Calculated properties

With r2SCAN on HSE06 geometries, we obtain for Pt at an interstitial site (Pt_{i}) in c-silicon (charge +1, spin 1/2, about C2h symmetry, nucleus: Si with 4 Si at 2.36 to 2.37 Å, 5.96 Å from the atom with the most spin, mean of 4 alike) (remark: probably depends on the cell's size) a local spin population from Voronoi analysis of 0.012 electrons.